Calculated properties

| Crystal | System | Theory | Remark | C_Q (e²qQ/h) of ¹⁷O [MHz] | Quadrupolar asymmetry parameter ηQ |
|---|---|---|---|---|---|
| amorphous InGaZnO₄ | O atom (bonded to 2 Ga and 1 Zn; to 1 In, 2 Ga and 1 Zn without the defect; 3.92 Å from the defect) at interstitial H (charge +1; as a hydroxyl; nearest metals Ga at 2.4 Å, Ga at 2.5 Å, Zn at 2.7 Å, Ga at 3.0 Å and Ga at 3.1 Å) | r2SCAN | such values missed their lab check; a learned potential made the glass | 4.63 | 0.43 |